Compound  Space group  Method  Result
tetragonal Cu2CaGeS4  I-42m, #121  DFT-PBEsol  lowest optical phonon frequency at Γ (imaginary shown as negative) 54.96 1/cm
TiSiO4  I41md  SOGGA  orientationally averaged effective hole mass (harmonic average) 1.519 m₀